Simulation summary

Q: What does r²SCAN+rVV10 give for acetylacetone (enol) adsorbed on bare monoclinic ZrO2(-111) (coverage 0.75 per nm², intact) (remark: at best metastable, as a reacted form is lower in r2SCAN+rVV10)?
A: The shortest adsorbate–surface O–Zr distance is 2.07 Å, the shortest adsorbate–surface C–O distance is 1.41 Å, the largest change in C–O bond distance upon adsorption is 0.157 Å, the largest adsorption-induced change in C-C bond length is 0.121 Å and the largest change in O–H bond distance upon adsorption is -0.057 Å.

Task: estimate the ωB97M(2)//PBE0-D3(BJ) result for the gas-phase reaction Ge(NEtMe)4 → GeH(NEtMe)3 + MeN=CHMe (remark: not checked against measurements).
Answer: one-step enthalpy of the transition state relative to the reactants at 298 K 292.8 kJ/mol